{"formula": "low-density amorphous InGaZnO4 (4.75 g/cm³)", "case": "O atom (bonded to 1 Ga and 2 Zn at 1.82 to 1.95 Å), defect-free, quenched sample 7", "xc": "HSE06 on r2SCAN geometries", "remark": "such values missed their lab check; a learned potential made the glass", "quadrupole coupling C_Q of ¹⁷O [MHz]": 4.82}